First-principles data

At the r2SCAN level, TcO(SO₄)·H₂O (P1̄) shows a ΔHf of -1.32 eV atom⁻¹.
According to r2SCAN+rVV10, Ge2Si7Cl (R-3m) has an average volume per atom of 21.5 Å3/atom.
At the DD-r2SCANH with spin-orbit coupling level, LaCu₃Te₃ (R3̄) shows a DD-r²SCANH direct–fundamental gap difference Eg,dir − Eg of 0.51 eV.
At the r2SCAN level, VP2O7 (P21) shows a ΔHf of -2.43 eV atom⁻¹.
At the r2SCAN+U level, Rb2KCoF6 (Immm) shows a ΔHf of -2.75 eV atom⁻¹.
At the r2SCAN level, NiFe₂VO₆ (Pc) shows a calculated band-gap energy of 0.46 eV.
According to r2SCAN, Pb₂PtO₆ (Pnnm) (nonmagnetic calculation) has an average volume per atom of 14.3 Å3/atom.
According to r2SCAN, Cs3Au2I (Cmmm) has a magnetization M of 0.00 μ_B/atom.
According to PBE, Ta₅MoB₄ (Pmmm) has a calculated band-gap energy of 0.00 eV.
According to PBE, LiNiFeF₆ (Cm) has a largest site-resolved magnetic moment of 3.85 Bohr magnetons, a magnetisation μ0M of 0.00 T and a ferromagnetic stabilization energy relative to the lowest competing magnetic order of -52 meV per magnetic atom.
At the HSE06 with spin-orbit coupling level, Tl₃TaS₄ (I4̄3m) shows a ΔEg (smallest vertical gap minus band gap, HSE06 with SOC) of 0.19 eV and a HSE06 band gap reduction due to spin-orbit coupling of 0.53 eV.
At the PBEsol level, CoSe (P4/nmm) shows a volumetric mass density of 6.71 g/cm³ and a D(EF) of 1.18 per eV per atom. In the lab, CoSe (hexagonal, P63/mmc) shows a density of 7.65 g/cm³ (298 K).